aqueous [Fe(C2H9N2)(OH)(H2O)4]³⁺, octahedral, sextet, ligand bound by 1 amine N, protonated at amine N; ligand, in any protonation state: ethylenediamine by B3LYP-D4/C-PCM with no outer waters => bond length from Fe to the ligand's amine N 2.143 Å, bond length from Fe to hydroxide 1.850 Å, shortest bond length from Fe to water 2.083 Å, longest bond length from Fe to water 2.149 Å